First-principles data

a learned potential, at 300 K with vibrations, on a structure that the potential relaxed and DFT didn't run on NaNd4Ga6Al6 (Im-3m) finished: volume at room temperature from a machine-learned potential including vibrational effects = 20.82 Å3/atom
a learned potential, at 300 K with vibrations, on a structure that the potential relaxed and DFT didn't run on YReCo (Imma) finished: volume at room temperature from a machine-learned potential including vibrational effects = 17.12 Å3/atom